We ran ωB97X-D3(BJ) on the transition state of the gas-phase abstraction Ru(Me-amd)2(CO)2 + H → Ru(CH3NC(CH3)NCH2)(Me-amd)(CO)2 + H2 (doublet path; Me-amd: N,N'-dimethylacetamidinate) and found that its imaginary frequency magnitude is 900 cm^-1, its sum of Hirshfeld atomic charges Σq over the fragment from reactant 1 is 0.05 e and its excess of spin-up over spin-down electrons on the first reactant's atoms is 0.45.
When the transition state of the gas-phase reaction Ru(tmm)(CO)2 + HOSiH2OSiH2OH → RuH(OSiH2OSiH2OH)(tmm)(CO)2 (triplet path; second reactant: a molecular model of a pair of neighbouring silanols; surface modeled: silica; tmm: trimethylenemethane) is calculated with ωB97X-D3(BJ), the imaginary frequency magnitude is 1200 cm^-1, the sum of Hirshfeld atomic charges Σq over the fragment from reactant 1 is 0.28 e and the excess of spin-up over spin-down electrons on the first reactant's atoms is 1.71.
When the activated complex in the gas-phase addition reaction between MoO$_{2}$Br$_{2}$ and SiH$_{4}$ that gives MoO(SiH$_{3}$)(OH)Br$_{2}$ (on the singlet surface) is calculated with ωB97X-D3(BJ), the imaginary frequency magnitude is 1491 cm^-1, the length of the additional Mo-H bond between the two reactants is 1.84 Å, the Mo–H Mayer BO (additional inter-reactant bond) is 0.25 and the sum of Hirshfeld atomic charges Σq over the fragment from reactant 1 is -0.12 e.
We ran ωB97X-D3(BJ) on the transition state of the gas-phase reaction Mo(MeCp)(CO)2(NO) + Si(OH)4 → Mo(OSi(OH)3)(CO)2(NO) + MeCpH (singlet path; second reactant: a molecular model of a silanol, in a model with no Si-H; surface modeled: silica; MeCpH: 1-methylcyclopentadiene) (remark: another of the model's groups binds in the highest saddle, which may lie too low) and found that its imaginary frequency magnitude is 1424 cm^-1, its length of the additional Mo-O bond between the two reactants is 2.33 Å, its Mo–O Mayer BO (additional inter-reactant bond) is 0.29 and its sum of Hirshfeld atomic charges Σq over the fragment from reactant 1 is 0.05 e.
When the transition state of the gas-phase oxidative addition Ru(dmbd)(CO)2 + H2 → RuH2(dmbd)(CO)2 (singlet path, step 2 of 2; dmbd: 2,3-dimethylbutadiene) is calculated with ωB97X-D3(BJ), the imaginary frequency magnitude is 58 cm^-1 and the sum of Hirshfeld atomic charges Σq over the fragment from reactant 1 is 0.12 e.
When the transition state of the gas-phase ligand exchange HfF4 + SiH2Cl2 → HfHF3 + SiHCl2F (singlet path, step 2 of 2) is calculated with ωB97X-D3(BJ), the imaginary frequency magnitude is 57 cm^-1 and the sum of Hirshfeld atomic charges Σq over the fragment from reactant 1 is -0.11 e.
We ran ωB97X-D3(BJ) on the transition state of the gas-phase reaction Ru(cyclo[CHCHCHCHN])(EtCp) + Si(OH)4 → Ru(OSi(OH)3)(EtCp) + cyclo[CHCHCHCHNH] (singlet path; second reactant: a molecular model of a silanol, in a model with no Si-H; surface modeled: silica) and found that its imaginary frequency magnitude is 1137 cm^-1 and its sum of Hirshfeld atomic charges Σq over the fragment from reactant 1 is 0.19 e.
We ran ωB97X-D3(BJ) on the transition state of the gas-phase silylation WBr5 + SiH4 → W(SiH3)Br4 + HBr (doublet path) (remark: a structure keeps a stray imaginary mode) and found that its imaginary frequency magnitude is 364 cm^-1, its sum of Hirshfeld atomic charges Σq over the fragment from reactant 1 is -0.02 e and its excess of spin-up over spin-down electrons on the first reactant's atoms is 1.03.
When the transition state of the gas-phase ligand exchange NbBr5 + Al(C2H5)3 → Nb(C2H5)Br4 + Al(C2H5)2Br (singlet path, step 2 of 2) is calculated with ωB97X-D3(BJ), the imaginary frequency magnitude is 55 cm^-1 and the sum of Hirshfeld atomic charges Σq over the fragment from reactant 1 is -0.04 e.
When the transition state of the gas-phase reaction HfCp2Cl2 + B(OH)(OSiH3)2 → Hf(OB(OSiH3)2)CpCl2 + CpH (singlet path; second reactant: a molecular model of boron's hydroxyl; surface modeled: silica) is calculated with ωB97X-D3(BJ), the imaginary frequency magnitude is 1225 cm^-1 and the sum of Hirshfeld atomic charges Σq over the fragment from reactant 1 is 0.11 e.
When the transition state of the gas-phase silylation Ti(N(CH3)2)3Cp + Si2H6 → Ti(N(CH3)2)2(SiH3)Cp + SiH3N(CH3)2 (on the singlet surface) is calculated with ωB97X-D3(BJ), the imaginary frequency magnitude is 173 cm^-1, the length of the additional Ti-Si bond between the two reactants is 3.04 Å, the Ti–Si Mayer BO (additional inter-reactant bond) is 0.19 and the sum of Hirshfeld atomic charges Σq over the fragment from reactant 1 is 0.22 e.
When the transition state of the gas-phase protolysis Ir(C2H4)2Cp + N2H4 → Ir(NH2NH)(C2H4)2 + CpH (on the singlet surface) is calculated with ωB97X-D3(BJ), the imaginary frequency magnitude is 596 cm^-1 and the sum of Hirshfeld atomic charges Σq over the fragment from reactant 1 is 0.06 e.
When the transition state of the gas-phase protolysis HfI4 + N2H4 → Hf(NH2NH)I3 + HI (singlet path) is calculated with ωB97X-D3(BJ), the imaginary frequency magnitude is 512 cm^-1 and the sum of Hirshfeld atomic charges Σq over the fragment from reactant 1 is -0.18 e.
When the transition state of the gas-phase reaction Al(CH3CH(CH3)O)(CH3)2 + SiH(NH2)3 → AlH(CH3)2 + Si(NH2)3(OCH(CH3)2) (singlet path; second reactant: a molecular model of a hydride on nitride; surface modeled: silicon nitride) is calculated with ωB97X-D3(BJ), the imaginary frequency magnitude is 146 cm^-1, the length of the additional Al-Si bond between the two reactants is 2.82 Å, the Al–Si Mayer BO (additional inter-reactant bond) is 0.15 and the sum of Hirshfeld atomic charges Σq over the fragment from reactant 1 is 0.02 e.
We ran ωB97X-D3(BJ) on the transition state of the gas-phase reaction Hf(CH3O)3Cp + cyclo[NHSiH2NHSiH2] → Hf(cyclo[NSiH2NHSiH2])(CH3O)3 + CpH (singlet path; second reactant: a molecular model of a silazane ring of two Si; surface modeled: silicon nitride) and found that its imaginary frequency magnitude is 921 cm^-1 and its sum of Hirshfeld atomic charges Σq over the fragment from reactant 1 is 0.12 e.
When the activated complex in the gas-phase protolytic reaction between TiF$_{4}$ and H$_{2}$O$_{2}$ that yields Ti(OOH)F$_{3}$ and HF (on the singlet surface) is calculated with ωB97X-D3(BJ), the imaginary frequency magnitude is 489 cm^-1 and the sum of Hirshfeld atomic charges Σq over the fragment from reactant 1 is -0.15 e.
When the transition state of the gas-phase reaction Hf(N(CH3)2)3Cp + SiH3OH → Hf(N(CH3)2)3(OSiH3) + CpH (singlet path; second reactant: a molecular model of a lone silanol, in its smallest model; surface modeled: silica) is calculated with ωB97X-D3(BJ), the imaginary frequency magnitude is 1119 cm^-1 and the sum of Hirshfeld atomic charges Σq over the fragment from reactant 1 is 0.11 e.
When the transition state of the gas-phase abstraction RuF5 + H → RuF4 + HF (quintet path) is calculated with ωB97X-D3(BJ), the imaginary frequency magnitude is 349 cm^-1, the length of the additional Ru-H bond between the two reactants is 1.86 Å, the Ru–H Mayer BO (additional inter-reactant bond) is 0.45, the sum of Hirshfeld atomic charges Σq over the fragment from reactant 1 is -0.15 e and the excess of spin-up over spin-down electrons on the first reactant's atoms is 3.52.
We ran ωB97X-D3(BJ) on the transition state of the gas-phase silylation AlCl3 + SiHCl3 → Al(SiCl3)Cl2 + HCl (singlet path) and found that its imaginary frequency magnitude is 766 cm^-1, its length of the additional Al-H bond between the two reactants is 1.87 Å, its Al–H Mayer BO (additional inter-reactant bond) is 0.15 and its sum of Hirshfeld atomic charges Σq over the fragment from reactant 1 is -0.02 e.
When the transition state for gas-phase ligand exchange between Si(CH$_{3}$)$_{4}$ and AlH$_{3}$ to give SiH(CH$_{3}$)$_{3}$ and AlH$_{2}$(CH$_{3}$) (on the singlet surface) is calculated with ωB97X-D3(BJ), the imaginary frequency magnitude is 283 cm^-1, the length of the additional Si-Al bond between the two reactants is 2.68 Å, the Si–Al Mayer BO (additional inter-reactant bond) is 0.29 and the sum of Hirshfeld atomic charges Σq over the fragment from reactant 1 is 0.11 e.
We ran ωB97X-D3(BJ) on the Pt(CH$_{3}$)$_{2}$(CO)$_{2}$ + SiH$_{4}$ → Pt(SiH$_{3}$)(CH$_{3}$)(CO)$_{2}$ + CH$_{4}$ silylation transition state in the gas phase (singlet pathway, elementary step 2 of 2) and found that its imaginary frequency magnitude is 1017 cm^-1, its length of the additional Pt-H bond between the two reactants is 1.60 Å, its Pt–H Mayer BO (additional inter-reactant bond) is 0.57, its length of the additional C-Si bond between the two reactants is 2.90 Å, its C–Si Mayer BO (additional inter-reactant bond) is 0.16 and its sum of Hirshfeld atomic charges Σq over the fragment from reactant 1 is 0.16 e.
We ran ωB97X-D3(BJ) on the transition state of the gas-phase reaction Si(OCH3)3(CH2CH2CH3) + SiH3OH → Si(OCH3)2(OSiH3)(CH2CH2CH3) + CH3OH (singlet path; second reactant: a molecular model of a lone silanol, in its smallest model; surface modeled: silica) and found that its imaginary frequency magnitude is 778 cm^-1 and its sum of Hirshfeld atomic charges Σq over the fragment from reactant 1 is 0.09 e.
When the transition state of the gas-phase protolysis Rh(cod)Cp + N2H4 → Rh(NH2NH)(cod) + CpH (singlet path; cod: 1,5-cyclooctadiene) is calculated with ωB97X-D3(BJ), the imaginary frequency magnitude is 639 cm^-1 and the sum of Hirshfeld atomic charges Σq over the fragment from reactant 1 is 0.09 e.
When the first-order saddle point on the gas-phase reaction path from WF$_{6}$ + SiF(OH)(OSiH$_{3}$)$_{2}$ to W(OSiF(OSiH$_{3}$)$_{2}$)F$_{5}$ + HF (singlet path; second reactant: a molecular model of a silanol beside a fluoride; surface modeled: silica) is calculated with ωB97X-D3(BJ), the imaginary frequency magnitude is 387 cm^-1 and the sum of Hirshfeld atomic charges Σq over the fragment from reactant 1 is 0.02 e.